- (11-20)-oriented RhCr2N surface (R3m), d_slab = 6.7 Å: r2SCAN E_vac − EF 4.02 eV
- MnPd4Al5 (P4/mmm), (101) surface, 11.8 Å film: HSE06 (remark: doubtful) E_vac − EF 4.36 eV